Simulation summary

formula	symmetry	system	method	result
ZrMo₂Se₈	C2/m	-	PBEsol+DMFT	maximum long-time d-shell magnetic moment in the paramagnetic phase 0.133 μ_B; largest instantaneous d-electron local moment 1.770 μ_B; quasiparticle mass enhancement 1.067
NaCuMnSe₂	Cm	+1.6% (001) biaxial strain, out-of-plane dimension fixed	PBEsol+DMFT	maximum long-time d-shell magnetic moment in the paramagnetic phase 4.764 μ_B; largest instantaneous d-electron local moment 4.788 μ_B
CoNi₂	P-3m1	-	PBEsol+DMFT	maximum long-time d-shell magnetic moment in the paramagnetic phase 0.938 μ_B; largest instantaneous d-electron local moment 1.655 μ_B; quasiparticle mass enhancement 2.292
LaRu₁₂	I4/mmm	-	PBEsol+DMFT	maximum long-time d-shell magnetic moment in the paramagnetic phase 0.222 μ_B; largest instantaneous d-electron local moment 1.618 μ_B; quasiparticle mass enhancement 1.273
VGe₂	P6₂22	under biaxial strain of -2% in the (0001) plane	PBEsol+DMFT	maximum long-time d-shell magnetic moment in the paramagnetic phase 0.291 μ_B; largest instantaneous d-electron local moment 1.895 μ_B; quasiparticle mass enhancement 1.291
ZnNi₅	Cmmm	-3% [100] uniaxial strain	PBEsol+DMFT	maximum long-time d-shell magnetic moment in the paramagnetic phase 0.252 μ_B; largest instantaneous d-electron local moment 1.013 μ_B; quasiparticle mass enhancement 2.033
MnRu₄Pb₃	I4/mmm	+1.6% (001) biaxial strain, out-of-plane dimension fixed	PBEsol+DMFT	maximum long-time d-shell magnetic moment in the paramagnetic phase 3.926 μ_B; largest instantaneous d-electron local moment 4.038 μ_B
CoPd	R-3m	-	PBEsol+DMFT	maximum long-time d-shell magnetic moment in the paramagnetic phase 1.855 μ_B; largest instantaneous d-electron local moment 1.954 μ_B
BaAg2MnS4	I222	+1.5% shear strain between [001] and [100]	PBEsol+DMFT	maximum long-time d-shell magnetic moment in the paramagnetic phase 3.307 μ_B; largest instantaneous d-electron local moment 3.533 μ_B
Zr₄FeCu₃	Pmmm	-	PBEsol+DMFT	maximum long-time d-shell magnetic moment in the paramagnetic phase 0.332 μ_B; largest instantaneous d-electron local moment 1.748 μ_B; quasiparticle mass enhancement 1.099
ScFeC₂	Amm2	under biaxial strain of -0.8% in the (001) plane	PBEsol+DMFT	maximum long-time d-shell magnetic moment in the paramagnetic phase 0.513 μ_B; largest instantaneous d-electron local moment 1.780 μ_B; quasiparticle mass enhancement 1.524
HfFe₂B₂	I4/mmm	under biaxial strain of -0.75% in the (001) plane	PBEsol+DMFT	maximum long-time d-shell magnetic moment in the paramagnetic phase 0.786 μ_B; largest instantaneous d-electron local moment 1.885 μ_B; quasiparticle mass enhancement 1.964
CsCr₅Se₈	C2/m	external pressure of 2 GPa	PBEsol+DMFT	maximum long-time d-shell magnetic moment in the paramagnetic phase 3.181 μ_B; largest instantaneous d-electron local moment 3.395 μ_B
Mn₅Pt₂PdNi₂	P4/mmm	-	PBEsol+DMFT	maximum long-time d-shell magnetic moment in the paramagnetic phase 3.915 μ_B; largest instantaneous d-electron local moment 4.022 μ_B
Y₅Rh₂O₁₂	C2/m	external pressure of 16 GPa	PBEsol+DMFT	maximum long-time d-shell magnetic moment in the paramagnetic phase 0.827 μ_B; largest instantaneous d-electron local moment 1.523 μ_B
Mn₄Co₈ZnIn₃	Pm-3m	under biaxial strain of -0.5% in the (110) plane	PBEsol+DMFT	maximum long-time d-shell magnetic moment in the paramagnetic phase 3.530 μ_B; largest instantaneous d-electron local moment 3.684 μ_B